Calculated properties

According to DFT-PBEsol, Ta5W11 (Pm) has a shear modulus of elasticity of 127 GPa and a modulus of elasticity in tension of 332 GPa.
According to DFT-r2SCAN, ZnIr3 (Imm2, no. 44) has a shear modulus of elasticity of 133 GPa and a modulus of elasticity in tension of 347 GPa.
According to r²SCAN+rVV10, Mg4Se3S (R3m, no. 160) has a shear modulus of elasticity of 18 GPa and a modulus of elasticity in tension of 48 GPa.
According to DFT-PBEsol, orthorhombic nickel monosilicide (Pnma, no. 62) has a shear modulus of elasticity of 89 GPa and a modulus of elasticity in tension of 229 GPa. As measured, NiSi (Pnma) has a Young's modulus of 132 GPa (average for polycrystalline thin film).